DFT results

[HSE03] chromium phosphorus tetrasulfide, nanosheet: calculated E_g = 1.9 eV
[DFT (LDA)] Pd₃Cd₃Sb₂ (Pm): volume per atom = 19 Å^3/atom
[PET-MAD-S 1.6 (machine-learned potential)] Al₄ZrC₄ (P3̄m1), uniaxial strain ∥ [11̄00]: +2%, transverse dimensions constant: E(ε) − E(0) = 4.922 meV atom⁻¹, uniaxial stress (+ tensile, − compressive) = 6.576 GPa
[DFT (r2SCAN)] CaCdGeP₂ (P6₃mc), uniaxial strain ∥ [112̄0]: +2%, transverse dimensions constant: E(ε) − E(0) = 2.874 meV atom⁻¹, uniaxial stress (+ tensile, − compressive) = 1.939 GPa
[PET-OMat-S (machine-learned potential)] B₂PN (P4̄m2) (remark: without LO-TO splitting): top zone-centre optical mode = 905 1/cm
[PET-OMat-S (machine-learned potential)] Au8O3S (P-42m), -1.6% biaxial strain in the (001) plane: volume per atom = 19 Å^3/atom
[DFT-PBEsol] C-type lutetium disilicate, -1.2% [100] uniaxial strain: d_max from O to its first coordination shell = 1.643 angstrom, average transverse strain = 0.431 %
[DFT (r2SCAN)] Ag₅CuSn₂ (Pmm2), -1% [010] uniaxial strain: volume per atom = 18 Å^3/atom